Calculated properties

tetragonal In3ScF6 (space group I4/m, no. 87); DFT (r2SCAN); electron effective mass 0.49 electron masses
tetragonal KFrN4 (space group I41/amd, no. 141); DFT (r2SCAN); unscreened plasma energy of free electrons 1.94 eV; least unscreened plasma energy over polarisations 1.08 eV; lowest plasmon 2.01 eV; width of clear window above plasmon 5.64 eV; mean interband ε2 from 800 to 2500 nm 3.5
Rb2AgInCl6 double perovskite (space group Fm-3m); hybrid DFT (HSE06); calculated least direct gap 2.33 eV; calculated band gap with spin-orbit coupling 2.31 eV
Ba2GeS5 (space group Cm); r2SCAN+rVV10; bulk over shear modulus 2.50; longitudinal sound speed 3.78 km/s; transverse sound speed 1.93 km/s; mean sound speed 2.16 km/s; Debye temperature 214 K; minimum lattice thermal conductivity 0.47 W/(m K)
tetragonal PtIr2Rh3 (space group P4/mmm, no. 123); DFT (r2SCAN); mean interband ε2 from 800 to 2500 nm 80
monoclinic wolframite-type CuWO4 (space group P2/c); DFT (r2SCAN); electrons per atom (filled shells, Cu 3d) 9.2; band centre from the valence band top (filled shells, Cu 3d) -2.18 eV; electrons per atom (filled shells, W 5d) 3.1; band centre from the valence band top (filled shells, W 5d) -5.07 eV; electrons per atom (filled shells, O 2p) 4.9; band centre from the valence band top (filled shells, O 2p) -3.66 eV
monoclinic TaAg3O4 (space group C2/c, no. 15); DFT (r2SCAN); field gradient Vzz (Ta) 7.41 ×10²¹ V/m²; field gradient's asymmetry (Ta) 0.64; quadrupole coupling size (Ta) 568 MHz; highest NQR line (Ta) 116 MHz
tetragonal UKSi2O7 (space group P4/mbm, no. 127); r2SCAN+U; field gradient Vzz (K) -0.41 ×10²¹ V/m²; field gradient's asymmetry (K) 0.37; quadrupole coupling size (K) 0.599 MHz; highest NQR line (K) 0.306 MHz; field gradient Vzz (Si) 1.69 ×10²¹ V/m²; field gradient's asymmetry (Si) 0.69
Sr2NiRh3Sn4 (space group P-4m2); DFT (r2SCAN); electrons per atom (filled shells, Ni 3d) 9.0; band centre from the Fermi level (filled shells, Ni 3d) -1.59 eV; electrons per atom (filled shells, Rh 4d) 8.6; band centre from the Fermi level (filled shells, Rh 4d) -2.32 eV; electrons per atom (filled shells, Sn 5s) 1.5; band centre from the Fermi level (filled shells, Sn 5s) -7.77 eV
monoclinic MnH2I2 (space group C2/m, no. 12); r2SCAN+U+rVV10; calculated band gap 2.82 eV
trigonal ScFe2F9 (space group P-3m1, no. 164); r2SCAN+U; field gradient Vzz (Fe) 0.181 ×10²¹ V/m²; field gradient's asymmetry (Fe) 0.00; field gradient Vzz (Sc) -0.38 ×10²¹ V/m²; field gradient's asymmetry (Sc) 0.00; quadrupole coupling size (Sc) 2.02 MHz; highest NQR line (Sc) 0.434 MHz
tetragonal Al2AuAgTe4 (space group I-4, no. 82); r2SCAN+rVV10; energy above hull 26 meV/atom; cohesive energy 3.41 eV/atom; density 6.04 g/cm³; formation energy with spin-orbit coupling -0.335 eV/atom
Be(IO3)2 (space group C2/c); r2SCAN+rVV10; calculated least direct gap with spin-orbit coupling 3.94 eV
orthorhombic BiZnSr2Sb (space group Cmc21, no. 36); r2SCAN+SOC; valence spin splitting 89 meV; valence spin splitting coefficient α 1.5 eV Å; conduction spin splitting 14 meV; conduction spin splitting coefficient α 0.73 eV Å
Ti6IrZn5 (space group Cmmm), 193Ir Mössbauer spectrum; DFT (r2SCAN); isomer shift against Ir metal (Ir) 2.09 mm/s
URh2B2C (space group I4/mmm); DFT (r2SCAN); electrons per atom (filled shells, U 6d) 2.3; band centre from the Fermi level (filled shells, U 6d) -3.63 eV; electrons per atom (filled shells, U 5f) 2.8; band centre from the Fermi level (filled shells, U 5f) -1.01 eV; electrons per atom (filled shells, Rh 4d) 8.1; band centre from the Fermi level (filled shells, Rh 4d) -3.17 eV